HSE06 ΔSCF on r²SCAN+rVV10 geometries predicts that a Si atom (in C2H6Si; bonded to 2 C, and to O of the surface) of the adsorbed product of the step O-SiMe2(NMe2)* + H → O-SiMe2* + HNMe2 (earlier: SiMe2(NMe2)2 binds at O-H and loses NMe2 as HNMe2) on α-cristobalite SiO₂(101) surface with 4.9 single silanol groups per nm² (surface concentration Γ = 0.61 nm⁻²) (remark: not checked against measurements; the product may have lower forms) has a Si 2p3/2 core-level shift relative to Si bonded to 2 N and 2 C in gas-phase SiMe2(NMe2)2 of 1.06 eV.